{"compound": "3-monolayer-thick WS₂ film stacked as AbA BaB AbA", "system": "stacking notation starts at the bottom, capitals mark anions", "method": "rev-vdW-DF2", "remark": "not checked against measurements; this method probably binds layers somewhat too strongly", "interlayer binding energy (per interface) [meV/Å²]": 22.77}
{"compound": "a 5-layer stack of BN in Ab Bc Ca Ab Ba stacking", "system": "sites lettered from the bottom, anions in capitals", "method": "rev-vdW-DF2", "remark": "not checked against measurements; this method probably binds layers somewhat too strongly", "interlayer binding energy (per interface) [meV/Å²]": 21.25}